Calculated properties

Calculations on PdReS4 (space group Imma) with PET-OMat-S (machine-learned potential) yield a shear modulus (Hill average) of 21.34 GPa, a Young's modulus (Hill average) of 54.03 GPa, a Poisson's ratio (Hill average) of 0.266, a longitudinal speed of sound in a polycrystal of 3.384 km/s, a transverse speed of sound in a polycrystal of 1.911 km/s and an elastic Debye temperature of 233.4 K.
With PBEsol, we obtain for IrAgCu (space group P3m1) a formation energy of 0.19 eV/atom.
Calculations on PbGe7 (space group P3m1) (+2% strain along [0001], no Poisson relaxation) with PBE yield a mean distance to the nearest neighbour of 2.557 Å, a shortest distance from Pb to its first shell of neighbours of 2.692 Å and a longest distance from Pb to its first shell of neighbours of 2.800 Å.
Calculations on V2TaCrC4 (space group C2/m) with r²SCAN (remark: doubtful: it includes the strain energy of another functional's geometry) yield a formation energy of -0.45 eV/atom.
Calculations on ordered MoSe0.5Te1.5 (space group P3m1) (ε_[0001] = +2%, uniaxial) with GW (G₀W₀@PBE) yield a computed band gap of 1.03 eV.
With LDA, we obtain for HfN (space group P63/mmc) (under 15 GPa pressure) a density of states within about 0.2 eV of the Fermi level of 0.241 states/eV per atom.
Calculations on Y2PTe2S (space group P-3m1) (under 8 GPa pressure) with PBE yield a volume of 22.2 Å³/atom.
With PBEsol, we obtain for Fe9NiPtPd (space group Pm) a density of 9.941 g/cm³, a mean distance to the nearest neighbour of 2.460 Å, a lattice constant a of 5.023 Å, a lattice constant b of 3.893 Å, a lattice constant c of 7.438 Å and a β of the conventional cell of 97.64 °.